Calculated properties

I-covered InP(110) at a coverage of 5.4 I atoms/nm², starting from the clean surface, removal of one surface atom as InI3(g), 1.47 nm² cell by rev-vdW-DF2//r2SCAN+rVV10 (remark: not checked against measurements; a rebuilt layer, which a real surface needn't reach; an upper bound) -> removal energy (at the easiest site found, with any ligands taken from the surface) 3.13 eV
GaN(0001) after 1.9 HCl per nm² adsorb on a surface having three Ga–NH2 and one Ga–NH3 per four top-layer Ga atoms, removal of one surface atom as NH3(g), 1.05 nm² cell by rev-vdW-DF2//r2SCAN+rVV10 (remark: not checked against measurements; a rebuilt layer, which a real surface needn't reach; an upper bound; the polar slab has an unscreened field) -> removal energy (at the easiest site found, with any ligands taken from the surface) 0.46 eV